We ran HSE06 on Lu2Ti3O7S2 (Pbcm) and found that its heat of formation is -3.04 eV atom⁻¹. We ran r2SCAN on the (010) facet of Gd7HfV7SiO32 (Fmm2) and found that its surface energy per unit area is 0.66 J/m². We ran HSE06 on WS4 (C2/c) and found that its calculated lowest direct bandgap is 1.88 eV and its calculated Eg^SOC is 1.86 eV. We ran r2SCAN on the (0001) surface of AuMo2N3 (P-6m2) and found that its surface energy per unit area is 1.77 J/m². When W2GeSi3 (P4/nmm) is calculated with r2SCAN, the mass per unit volume is 10.50 g/cm3, the ΔE vs. competing phases is 42 meV atom⁻¹, the cohesive energy (E_coh) is 5.83 eV atom⁻¹ and the DOS at the Fermi level is 0.07 per eV per atom. When HgSi2O4 (F-43m) is calculated with r2SCAN, the volume is 15.0 Å³ per atom. When β-NaFeO2-type LiGaSe2 is calculated with r2SCAN+rVV10, the heat of formation is -1.04 eV atom⁻¹. We ran r2SCAN on K3GaV2O8 (C2) and found that its volume is 15.9 Å³ per atom.